- WMoC2 (#25): r2SCAN meta-GGA shear modulus 273 GPa, Young's modulus 663 GPa
- GeSi7 (P-43m): G₀W₀@r2SCAN calculated excess of the least direct gap over the band gap by G0W0, before the exciton 0.00 eV
- BaZnOSe (#186): HSE06 hybrid DFT calculated least direct gap 3.07 eV
- HfCuGe (#62): r2SCAN meta-GGA formation energy -0.55 eV/atom